Zn3CdMg2O6 (R3, No. 146), uniaxial strain ε = +2.4% along [0001]
functional: revPBE+D3(BJ)
theoretical band gap: 1.30 eV

wurtzite LiBr
functional: PBE0@PBE
theoretical band gap: 6.88 eV
experimental value: LiBr (rock salt, Fm-3m): band gap 7.6 eV (mostly low-temperature values)

WMoS2Te2 (Cm), -0.75% biaxial strain in the (100) plane
functional: rev-vdW-DF2
theoretical band gap: 0.92 eV

CsGa7 (R-3m), +2% uniaxial strain along [0001]
functional: DFT-PBEsol
theoretical band gap: 0.00 eV